Calculated properties

r²SCAN run on ordered In0.25Al0.75As (P-43m), Ga_Al center, chemically ordered alloy finished: Bader charge of the Ga atom in charge state 0 = 0.79 e
r2SCAN+rVV10 run on pristine β-Ga2O3(010), top Ga atom (originally bonded to 3 O) carrying 1 OiPr (the surface has 1 H on its O atoms), 1.37 nm^2 surface supercell (remark: a state may be metastable; the surface is metastable, as it has a lower form) finished: q_Bader(Ga) = 1.93 e, combined Bader charge of the ligands = -0.58 e, Ga atom outward displacement = 0.37 angstrom, shortest bond distance from the Ga atom to the surface = 1.78 angstrom, number of bonds anchoring the gallium atom to the surface that remain = 3
r2SCAN+rVV10 run on GaN(0001) with three Cl for every four top Ga atoms, top Ga atom (originally bonded to 3 N and 2 Cl) carrying 1 OCH3 (the surface has 1 Cl fewer), 1.05 nm^2 surface supercell (remark: the polar slab has an unscreened field) finished: q_Bader(Ga) = 1.74 e, combined Bader charge of the ligands = -0.63 e, Ga atom outward displacement = -0.03 angstrom, shortest bond distance from the Ga atom to the surface = 1.94 angstrom, number of bonds anchoring the gallium atom to the surface that remain = 3